HISS predicts that Mo₃Nb₂W (space group P4/mmm) has a DOS within ~0.2 eV of EF of 0.368 states/eV per atom. PET-OMat-S (machine-learned potential) gives WTaGe2Si2 (space group Amm2) (remark: without LO-TO splitting) an ω_max(Γ) of 337 1/cm.